First-principles data

We ran HSE06 (relaxed in HSE06) on H_O in a-InGaZnO4 (cooling rate 3 K/ps) (mean over sites) (remark: a learned potential made the glass; not checked against measurements) and found that its reaction energy per H of filling the vacancy from H2 gas (negative if favourable) (charge 0 when empty and +1 when filled, Fermi level at the conduction band minimum) is -0.31 eV and its reaction energy per H of filling the vacancy from H2 gas (negative if favourable) (charge +2 when empty and +1 when filled, Fermi level at the conduction band minimum) is -0.70 eV.

When an O vacancy holding two H in amorphous In-Ga-Zn oxide (In:Ga:Zn = 3:2:1) (mean over sites) is calculated with DFT-HSE06 (remark: a learned potential made the glass; not checked against measurements), the reaction energy per H of filling the vacancy from H2 gas (negative if favourable) (charge 0 when empty and 0 when filled, Fermi level at the conduction band minimum) is 0.14 eV and the reaction energy per H of filling the vacancy from H2 gas (negative if favourable) (charge +2 when empty and 0 when filled, Fermi level at the conduction band minimum) is 0.21 eV.

We ran DFT-HSE06 on an O vacancy that has trapped two H in amorphous In–Ga oxide of composition In:Ga = 1:1 (mean over sites) (remark: a learned potential made the glass; not checked against measurements) and found that its reaction energy per H of filling the vacancy from H2 gas (negative if favourable) (charge 0 when empty and 0 when filled, Fermi level at the conduction band minimum) is 0.07 eV and its reaction energy per H of filling the vacancy from H2 gas (negative if favourable) (charge +2 when empty and 0 when filled, Fermi level at the conduction band minimum) is 0.03 eV.

When an O vacancy holding two H in amorphous In-Ga-Zn oxide (In:Ga:Zn = 1:4:1) (mean over sites) is calculated with DFT-HSE06 (remark: a learned potential made the glass; not checked against measurements), the reaction energy per H of filling the vacancy from H2 gas (negative if favourable) (charge 0 when empty and 0 when filled, Fermi level at the conduction band minimum) is 0.15 eV and the reaction energy per H of filling the vacancy from H2 gas (negative if favourable) (charge +2 when empty and 0 when filled, Fermi level at the conduction band minimum) is -0.11 eV.